{"formula": "Sc3Pt2Cu3", "sg": "P-62m", "xc": "DFT-r2SCAN", "a-axis length [Å]": 6.622, "lattice parameter c [Å]": 3.603, "calculated density [g cm⁻³]": 8.683, "average nearest-neighbor distance [Å]": 2.637, "average distance d_avg from Pt to the 9 nearest atoms [Å]": 2.713}